[DFT (r2SCAN)] Ti at the Σ11 (113)[1-10] symmetric tilt grain boundary in bcc Mo, one solute atom per 0.99 nm² (remark: this method missed its lab check): E_seg at the most favorable segregation site, relative to a substitutional site in bulk Mo (negative if bound) = -0.28 eV